Calculated properties

When As1 Cu1 Se1 Te1 [P21/c, No. 14] (temperature: 600, bands: hse06, carriers: holes, doping: 19) is calculated with phonons at Γ and the response to a field (r2SCAN), the AMSET input static dielectric constant ε_0 is 14.5 and the effective phonon energy for polar optical scattering is 18 meV.